Calculated properties

DFT (r2SCAN) run on boundary diffusion of interstitial B along the [001]-axis Σ5 (310) symmetric tilt grain boundary in CsCl-type RuAl (remark: not checked against measurements) finished: migration barrier along [001] = 0.34 eV, migration barrier along [1-30] = 2.52 eV, lowest-direction migration energy relative to bulk = -1.04 eV, migration barrier in the easiest direction minus the bulk's, plus the segregation energy = -2.38 eV
r2SCAN+rVV10 run on hydroxylated β-Ga2O3(010), with 5.8 terminal OH and 5.8 bridging OH per nm², N atom (in C6H18N3Zr; bonded to 2 C and Zr, and to Ga of the surface) of the adsorbed product of the step O-H* + Zr(NMe2)4 → O-Zr(NMe2)3* + HNMe2, coverage 0.73 per nm² (remark: the product may have lower forms) finished: minimum bond distance r_min(N–C) = 1.46 angstrom, largest bonded N–C distance = 1.47 angstrom, N-Zr bond distance = 2.39 angstrom, N–Ga(surf) bond length = 2.04 angstrom, vertical distance above the highest heavy atom of the adsorbate-free surface = 0.3 angstrom
r2SCAN on HSE06 geometries run on m-ZrO₂, Mn substituting for Zr, charge +2, spin 1/2, about C1 symmetry, nucleus: Zr with 7 O at 2.03 to 2.33 Å, 3.94 Å from the atom with the most spin (remark: the ground state is unsure; may be spin-contaminated) finished: net spin within the atom's Voronoi cell = 0.023 electrons
DFT (PBEsol) run on Ti₄₅Si₃₀C₂₅ in amorphous form, liquid-quenched (remark: some light atoms bonded to each other; a learned potential made the glass) finished: mass per unit volume = 4.28 g/cc